First-principles data

cobalt mercury selenocyanate (I-4, tetragonal) was studied in r2SCAN, where its EFG Vzz (Hg) equals 3.36 ×10²¹ V/m², its ηQ(Hg) equals 0.00, its magnitude of CQ(Hg) equals 31.4 MHz and its highest Hg NQR frequency equals 15.7 MHz. Within r2SCAN+rVV10, Ga1 In1 Se2 Te2 Zn1 (C2, monoclinic) is found to have a root-mean-square displacement of zinc atoms along a at 298 K of 0.122 Å, an RMS atomic displacement (Zn, b axis, 298 K) of 0.125 Å, an rms displacement of Zn along c at 298 K of 0.121 Å, a root-mean-square displacement of indium atoms along a at 298 K of 0.113 Å, an RMS atomic displacement (In, b axis, 298 K) of 0.121 Å and an rms displacement of In along c at 298 K of 0.115 Å. Within r2SCAN with spin–orbit coupling, Ba2 O5 Sc2 (P4/mmm, tetragonal) is found to have an intrinsic Seebeck coefficient at 900 K with DOS scattering of -998 μV K⁻¹. Within r2SCAN+rVV10, Au(111) on Pd2Si(0001) is found to have a work of separation (WoS) of 2.40 J/m², a W_adh (upper limit 2 × metal surface energy) of 2.10 J/m² and a contact angle of 0 deg. Within r2SCAN with spin–orbit coupling, p-type conduction in Ba3 Mo1 O6 (P2_1/c, monoclinic) (remark: The holes are so heavy that they may hop rather than move in bands, which the calculation assumes) is found to have a highest power factor normalised by the relaxation time at 600 K of 15 ×10¹⁰ W/(m K² s). MgAlCrS4 (Imma) was studied in r2SCAN with spin–orbit coupling, where its Cr orbital moment for magnetization along the b axis equals -0.016 Bohr magnetons and its Cr orbital moment for magnetization along the c axis equals -0.017 Bohr magnetons. Cu2 Hg1 S2 Si1 Te2 (C2, monoclinic) was studied in r2SCAN with spin–orbit coupling (remark: The undoped crystal's own electrons and holes change the coefficient by 10 μV/K or more up to 10¹⁸ per cm³ at 600 K and up to 10¹⁹ at 900 K, and the second set's often at heavier doping and lower temperature too. Those values, of which some even have their sign reversed, hang on the gap, and on giving electrons and holes the same relaxation time. r2SCAN usually makes a gap too narrow. HSE06 gives these bands a gap of 0.96 eV), where its Seebeck coefficient along the most conductive principal axis at 300 K without doping equals -56 μV K⁻¹. Au-197 Mossbauer data on Au1 Hf3 Sb2 Zr3 (P-62m, hexagonal) was studied in r2SCAN, where its gold quadrupole splitting Δ equals 0.95 mm/s, its EFG Vzz (Au) equals 8.96 ×10²¹ V/m² and its ηQ(Au) equals 0.00. Within r2SCAN, CaYPt2Ga2 (P-3m1) is found to have an EFG Vzz (Pt) of 31.0 ×10²¹ V/m² and a ηQ(Pt) of 0.00. Within r2SCAN+rVV10, Gd1 H2 I4 Pu1 (P-6m2, hexagonal) is found to have an average QTAIM charge of Gd of 1.83 e, an average QTAIM charge of Pu of 1.71 e, an average QTAIM charge of H of -0.60 e and an average QTAIM charge of I of -0.58 e. Bi3SeS3 (P21/m) was studied in r2SCAN with spin–orbit coupling (remark: The undoped crystal's own electrons and holes change the coefficient by 10 μV/K or more up to 10²¹ per cm³ at 300 K, up to 10²¹ at 600 K and up to 10²¹ at 900 K, and the second set's often at heavier doping and lower temperature too. Those values, of which some even have their sign reversed, hang on the overlap, and on giving electrons and holes the same relaxation time. r2SCAN can close a real gap. HSE06 gives these bands no gap), where its intrinsic Seebeck coefficient at 300 K with DOS scattering equals 1 μV K⁻¹. In4 Ir1 Zn1 (I4/mcm, tetragonal) was studied in r2SCAN, where its EFG Vzz (Ir) equals -2.05 ×10²¹ V/m², its ηQ(Ir) equals 0.00, its magnitude of CQ(Ir) equals 40.5 MHz and its highest Ir NQR frequency equals 20.3 MHz. Within r2SCAN with hybrid band edges, amorphous Al0.9Ba0.1O1.05N0.26 on GaN (remark: a learned potential made the glass; this method missed its lab check) is found to have a ΔEv (hole barrier) of 0.025 eV. Within r2SCAN with spin–orbit coupling, Ir1 O4 Sr1 (Cmc2_1, orthorhombic) is found to have an Ir orbital moment for magnetization along the b axis of -0.052 Bohr magnetons and an orbital contribution to the Ir magnetic moment with spins oriented along the a axis of -0.013 Bohr magnetons. Within r2SCAN, Au-197 Mossbauer data on Al1 Au2 Pd1 (Cmcm, orthorhombic) is found to have a gold quadrupole splitting Δ of -1.40 mm/s, an EFG Vzz (Au) of -12.6 ×10²¹ V/m² and a ηQ(Au) of 0.52. Nitrogen substituting for oxygen (N_O) in B2 F2 O3 Sn1 (P31m, trigonal) (at the chemical potential limit most favorable to the defect) was studied in r2SCAN+rVV10 with HSE06 band edges (remark: further charges may be stable), where its ΔHf (EF = E_VBM + Eg/2) equals 1.07 eV. Within r2SCAN, Au1 Pt2 Rh1 (R-3m, rhombohedral) is found to have a magnitude of CQ(Au) of 24.1 MHz and a highest Au NQR frequency of 12.1 MHz. Cobalt substituting for titanium (Co_Ti) in rhombohedral BTO was studied in r2SCAN with HSE06 band edges, where its acceptor ionization energy (0/1-) equals 1.40 eV, its acceptor level (0/1-) below Ec equals 2.57 eV, its double acceptor level (1-/2-) above Ev equals 2.08 eV, its double acceptor level (1-/2-) below Ec equals 1.88 eV, its triple acceptor level (2-/3-) above Ev equals 3.48 eV and its triple acceptor level (2-/3-) below Ec equals 0.48 eV. Within HSE06, chlorine substituting for selenium (Cl_Se) in In1 Se3 Si1 (C2/m, monoclinic) (4i site at (0.31, 0, 0.39)) (remark: further charges may be stable) is found to have a transition level (1+/1-) above Ev of 1.17 eV and a transition level (1+/1-) below Ec of 0.09 eV. Interstitial nitrogen (N_i) in zinc blende Ge0.5Si0.5 was studied in HSE06, where its donor level (1+/0) above Ev equals 0.41 eV, its donor ionization energy (1+/0) equals 0.69 eV, its acceptor ionization energy (0/1-) equals 0.62 eV and its acceptor level (0/1-) below Ec equals 0.48 eV. Within r2SCAN, Ir1 Zn1 (P-6m2, hexagonal) is found to have an EFG Vzz (Ir) of 2.20 ×10²¹ V/m², a ηQ(Ir) of 0.00, a magnitude of CQ(Ir) of 43.5 MHz and a highest Ir NQR frequency of 21.7 MHz. Within r2SCAN, Bi2 Ca1 Hf1 O6 (R3, rhombohedral) is found to have an rms displacement of Ca along c at 298 K of 0.086 Å, a u_rms of Ca perpendicular to c at 298 K of 0.087 Å, an rms displacement of Bi along c at 298 K of 0.085 Å, a u_rms of Bi perpendicular to c at 298 K of 0.094 Å, an rms displacement of Hf along c at 298 K of 0.078 Å and a u_rms of Hf perpendicular to c at 298 K of 0.073 Å. Ni6 Sn1 Y12 (Im-3, cubic) was studied in r2SCAN, where its Curie temp. equals 8.9 K, its mean-field critical temperature equals 12 K, its TCW equals 12 K and its magnon bandwidth equals 31 meV. Within r2SCAN, a neutral antimony-site vacancy (V_Sb) in famatinite Cu3SbS4 (in the antimony-rich limit) (remark: ends as Cu on Sb's site beside a vacancy of Cu) is found to have a change in total magnetic moment of 0.0 Bohr magnetons. Within r2SCAN with spin–orbit coupling, Bi2 Cr1 O6 Zn1 (Cm, monoclinic) is found to have a MAE/V of 0.042 MJ/m³ and a MAE of 0.034 meV per magnetic atom. Ba3 N2 Sb2 Sr3 (P6_3/mmc, hexagonal) was studied in HSE06 with spin–orbit coupling, where its a-axis Seebeck coefficient αa (undoped, T = 600 K) equals 91 μV K⁻¹ and its a-axis Seebeck coefficient αa (undoped, T = 900 K) equals -19 μV K⁻¹. Within r2SCAN, Ir4 Mg1 Sn6 (I-42m, tetragonal) is found to have an EFG Vzz (Ir) of 4.15 ×10²¹ V/m² and a ηQ(Ir) of 0.43. Mn3 P1 S8 (R-3m, rhombohedral) was studied in r2SCAN with spin–orbit coupling, where its MAE/V equals -0.11 MJ/m³ and its MAE equals -0.050 meV per magnetic atom. O8 Pd1 S2 (C2/m, monoclinic) (600 K) was studied in r2SCAN+rVV10, where its median free path of the heat carriers equals 6.5 nm. Within r2SCAN, LaIrInGa4 (P4/mmm) is found to have a magnitude of CQ(Ir) of 33.0 MHz and a highest Ir NQR frequency of 16.5 MHz. Rb2BaUTe4 (P2/m) was studied in r2SCAN+rVV10, where its mean Bader basin volume V_Bader of Rb equals 31.1 Å3, its mean Bader basin volume V_Bader of Ba equals 29.0 Å3, its mean Bader basin volume V_Bader of U equals 23.9 Å3 and its mean Bader basin volume V_Bader of Te equals 54.2 Å3. Within r2SCAN, 1L-WS2 with an a-Ti0.8Hf0.2O2 overlayer (remark: a learned potential made the glass; this method failed its lab check) is found to have a density ρ of the insulating film of 4.379 g/cm3 and an ε∞ of the gate dielectric of 4.513.